Calculated properties

HSE06 gives MgCd4Te5 (space group #119) ((001) plane strained biaxially by -3%) (remark: without LO-TO splitting) an ω_max(Γ) of 284 cm^-1.
PBEsol gives PbSi9 (space group #44) a K0 of 82 GPa.
HSEsol gives PtAgBi2 (space group #164) a density of states within about 0.4 eV of the Fermi energy of 0.296 states/eV per atom.
PET-OMat-S (machine-learned potential) gives Cd3Zn2Te5 (space group #119) a stiffness matrix element C44 of 22.16 GPa, an isotropic Poisson ratio (VRH) of 0.313, an isotropic aggregate VP of 3.261 km/s, a S-wave velocity of the polycrystalline material of 1.703 km/s and a Debye temperature from elastic wave velocities of 175.9 K.
PBEsol predicts that CaRh2InSi (space group #107) (at a pressure of 5 GPa) has a lowest optical phonon frequency at Γ (imaginary shown as negative) of 123.7 cm^-1.
SevenNet-0 (machine-learned potential) predicts that Li2ZnPbO4 (space group #121) has a volume per atom of 12.9 Å3/atom.
PBEsol predicts that Be2HgZnS4 (space group #8) (in the unit cell of Be2HgZnSe4) (remark: without LO-TO splitting) has an ω_max(Γ) of 485 cm^-1.
SCAN predicts that AgNiP (space group #129) has a density of states within about 0.2 eV of the Fermi energy of 0.668 states/eV per atom.
PBEsol predicts that PtAu2Cu (space group #65) has an enthalpy of formation of -0.02 eV/atom.
HISS predicts that NiAs-type NbS (space group P63/mmc) (+2% uniaxial strain along [1-100]) (remark: without LO-TO splitting) has an ω_max(Γ) of 395 cm^-1.
r2SCAN gives LaSe2 (space group Immm) (+2.25% biaxial strain in the (010) plane) a lattice parameter along the a axis of 4.457 Å, a b-axis length of 5.791 Å, a unit-cell parameter c of 14.28 Å, a density of 5.350 g cm⁻³, an avg. NN distance rNN of 2.772 Å and a shortest center-to-vertex distance in the La coordination polyhedron of 2.968 Å.
PBEsol predicts that RbScO2 (space group I-42d) (at 3 GPa) has a low-frequency dielectric constant of 8.3.
PBEsol predicts that Cu2ZnPbS4 (space group #121) has an enthalpy of formation of -0.39 eV/atom.
LDA predicts that V2NbSb (space group #40) has a density of states within about 0.2 eV of the Fermi energy of 0.691 states/eV per atom.
r2SCAN gives SrGaB2O6 (space group R-3) (-1% biaxial strain in the (0001) plane) (remark: without LO-TO splitting) an ω_max(Γ) of 1250 cm^-1.
PBEsol gives Cs4Ca2Te3S (space group Cm) (+1.5% shear strain between [001] and [010]) a strain energy Es of -0.064 meV atom⁻¹ and a τ_shear of 0.014 GPa.
PBEsol gives Na3Sc2AlSb3H3 (space group #146) a lowest optical phonon frequency at Γ (imaginary shown as negative) of 33.93 cm^-1.
PET-MAD-S 1.6 (machine-learned potential) predicts that In3Ga2AlSb6 (space group #156) has a stiffness matrix element C44 of 19.95 GPa, an isotropic Poisson ratio (VRH) of 0.273, a HV (empirical estimate) of 3.695 GPa, an isotropic aggregate VP of 3.822 km/s, a S-wave velocity of the polycrystalline material of 2.135 km/s and a Debye temperature from elastic wave velocities of 222.9 K.
PBEsol+DMFT predicts that CoGa2Se4 (space group #121) ((001) plane strained biaxially by +0.75%) has a calculated energy band gap of 1.35 eV.
HISS gives NaAlSnS4 (space group I-4) a calculated Eg^dir of 4.573 eV.
PET-OMat-S (machine-learned potential) predicts that Sr2MnZnO2Se2 (space group #8) (in the unit cell of Sr2MnZnO2S2) has a maximum zone-centre vibrational frequency of the computational cell of 601.8 cm^-1.
TPSS gives CsNaZnS2 (space group #119) an electron effective mass m* of 0.27 m₀.
PBEsol gives Hf3TaCN3 (space group #47) a Debye temperature from elastic wave velocities of 520.2 K.
Experimentally, TiN (face-centred cubic, Fm-3m) has a density of 5.4 g/cm³ (298 K). r2SCAN predicts that titanium(III) nitride (space group #8) has a density of 4.865 g cm⁻³, an avg. NN distance rNN of 2.033 Å, a lattice parameter along the a axis of 7.126 Å, a b-axis length of 2.953 Å, a unit-cell parameter c of 4.014 Å and a cell angle beta (conventional cell) of 90.48 °.